As₂Se₃ (space group C2/m, #12), palladium at an interstitial site (Pdᵢ)
functional: HSE06
nearest-neighbour Pd–As distance, charge state +2: 2.42 Å
nearest-neighbour Pd–As distance, charge state 0: 2.41 Å

luzonite Ga3AlAs4 (space group P-43m), Pd on Al's site, an ordered alloy
functional: DD-RSH-CAM
nearest-neighbour Pd–As distance, charge state -2: 2.43 Å
off-center displacement of Pd (charge state -2): 0.00 Å
nearest-neighbour Pd–As distance, charge state -3: 2.40 Å
off-center displacement of Pd (charge state -3): 0.00 Å

In₃AlAs₄ (space group P4̄3m, #215), palladium replacing indium (Pd_In), chemically ordered alloy
functional: r2SCAN+rVV10
nearest-neighbour Pd–As distance, charge state 0: 2.43 Å
off-center displacement of Pd (charge state 0): 0.29 Å